KSbS2 (Cc) by DFT-r2SCAN -> high-frequency dielectric constant ε∞ (r2SCAN) 4.71
RbTe2O6 (R-3m) by DFT-r2SCAN -> high-frequency dielectric constant ε∞ (r2SCAN) 5.48
MgAl2HfN4 (Pc) by DFT-r2SCAN -> high-frequency dielectric constant ε∞ (r2SCAN) 4.81
ZrSe2 (R-3m) by DFT-r2SCAN -> high-frequency dielectric constant ε∞ (r2SCAN) 9.75
Si28B4C31 (P-43m) by DFT-r2SCAN -> high-frequency dielectric constant ε∞ (r2SCAN) 6.51
gallium(III) nitride (R3m) by DFT-r2SCAN -> high-frequency dielectric constant ε∞ (r2SCAN) 5.48 [experiment: GaN (P63mc): electronic permittivity = 5.5]
MgZnO2 (P-4m2) by DFT-r2SCAN -> high-frequency dielectric constant ε∞ (r2SCAN) 3.44
gallium monoxide (I4/mmm) by DFT-r2SCAN -> high-frequency dielectric constant ε∞ (r2SCAN) 4.40
CaTiO3 (Pna21) by DFT-r2SCAN -> high-frequency dielectric constant ε∞ (r2SCAN) 5.33 [experiment: CaTiO3 (Pnma): electronic permittivity = 6 (from n squared)]
lanthanum metaborate (P2_1/c) by DFT-r2SCAN -> high-frequency dielectric constant ε∞ (r2SCAN) 3.51
CdAl4As4S (R3m) by DFT-r2SCAN -> high-frequency dielectric constant ε∞ (r2SCAN) 7.67
Cs2HgSnSe4 (I-42m) by DFT-r2SCAN -> high-frequency dielectric constant ε∞ (r2SCAN) 5.37
BaSn2F6·H2O (P-1) by DFT-r2SCAN -> high-frequency dielectric constant ε∞ (r2SCAN) 2.81
BiScO4 (P-42_1m) by DFT-r2SCAN -> high-frequency dielectric constant ε∞ (r2SCAN) 5.51
MgAl2Se4 (I-4) by DFT-r2SCAN -> high-frequency dielectric constant ε∞ (r2SCAN) 4.99
Si29C31 (Cm) by DFT-r2SCAN -> high-frequency dielectric constant ε∞ (r2SCAN) 6.67
zinc cyanamide (R-3m) by DFT-r2SCAN -> high-frequency dielectric constant ε∞ (r2SCAN) 4.51
CaMg(TeO3)2 (P21/c) by DFT-r2SCAN -> high-frequency dielectric constant ε∞ (r2SCAN) 4.02
sodium trioxovanadate(V) (Cc) by DFT-r2SCAN -> high-frequency dielectric constant ε∞ (r2SCAN) 5.12
ZnAlON (R3m) by DFT-r2SCAN -> high-frequency dielectric constant ε∞ (r2SCAN) 4.15
SiB4O8 (C2) by DFT-r2SCAN -> high-frequency dielectric constant ε∞ (r2SCAN) 2.84
Li2CaH4 (Pnma) by DFT-r2SCAN -> high-frequency dielectric constant ε∞ (r2SCAN) 3.75
NaGaGeSe4 (I-4) by DFT-r2SCAN -> high-frequency dielectric constant ε∞ (r2SCAN) 5.69
Ge3SiS8 (P-4) by DFT-r2SCAN -> high-frequency dielectric constant ε∞ (r2SCAN) 5.56
barium hexafluoroplumbate (R-3) by DFT-r2SCAN -> high-frequency dielectric constant ε∞ (r2SCAN) 2.58
HgZnBe2Te4 (P-4m2) by DFT-r2SCAN -> high-frequency dielectric constant ε∞ (r2SCAN) 8.32
MgZn2Se3 (Cc) by DFT-r2SCAN -> high-frequency dielectric constant ε∞ (r2SCAN) 5.56
Al2(CN2)3 (R-3c) by DFT-r2SCAN -> high-frequency dielectric constant ε∞ (r2SCAN) 3.58
PtZrO4 (Cmmm) by DFT-r2SCAN -> high-frequency dielectric constant ε∞ (r2SCAN) 6.48
Zr4O7(O2) (P1) by DFT-r2SCAN -> high-frequency dielectric constant ε∞ (r2SCAN) 4.96
rhombohedral barium titanium oxide (R3m) by DFT-r2SCAN -> high-frequency dielectric constant ε∞ (r2SCAN) 5.24 [experiment: BaTiO3 (P4mm): electronic permittivity = 5.8 (square of refractive index)]
MgAl2SiN4 (P21) by DFT-r2SCAN -> high-frequency dielectric constant ε∞ (r2SCAN) 4.17